compound & case & theory & remark & ⁷¹Ga NMR quadrupolar coupling parameter C_Q [MHz] \\
\hline
amorphous In-Ga mixed oxide with a molar In-to-Ga ratio of 1:1 & Ga atom (bonded to 5 O at 1.82 to 2.13 Å), defect-free, quenched sample 1 & r2SCAN with semicore states & such values missed their lab check; a learned potential made the glass & 18.3 \\